DFT results

We ran N12 on the (100) face of monoclinic Tl<sub>2</sub>HSBr (space group P2<sub>1</sub>/m) (slab thickness = 18.0 Å) and found that its electron affinity is 2.69 eV.
When orthorhombic IrNi<sub>2</sub>Pd<sub>3</sub> (space group Amm2) is calculated with PBEsol, the density of states within about 0.4 eV of the Fermi level is 1.655 states/eV per atom, the spin polarisation near the Fermi level is -31.75 %, the largest spin moment on one atom is 0.854 μB and the energy of mixing from IrNi5 and IrPd5 in the Amm2 structure is 29.48 meV/atom.